Calculated properties

crystal & space group & system & theory & remark & result \\
\hline
BaLiBi & P63/mmc, No. 194 & - & PBEsol & - & formation energy -0.9 eV per atom \\
MgCu2F12 & P-4m2, No. 115 & pressure: 0.5 GPa & optB88-vdW & - & computed smallest direct gap 0.249 eV \\
Hf3V2O10 & R-3m & - & PBEsol & - & formation energy -3.0 eV per atom \\
Ti4CoRh & P4/mmm, No. 123 & - & LDA & doubtful: it includes the strain energy of another functional's geometry & formation energy -0.5 eV per atom \\
Zr4TiN5 & C2/m, No. 12 & - & r2SCAN & - & volume 14 Å³ per atom \\
Cd3Mg2Te5 & R3m, No. 160 & +2.4% biaxial strain in (0001), no Poisson relaxation & LAK & - & electron effective mass 0.14 electron masses \\
TiMnIrGe & F-43m, No. 216 & - & PBEsol & - & bulk modulus 244 GPa \\
Na3SiH7 & P4/mbm, No. 127 & - & r2SCAN & - & hole mass (harmonic mean over directions) 2.803 m_e \\